{"formula": "Nb2SSeTe2", "sg": "P3m1", "case": "P3m1 order with 31% unlike pairs", "xc": "DFT-r2SCAN", "density of states N(E) averaged over approximately EF ± 0.4 eV [states/eV per atom]": 0.726}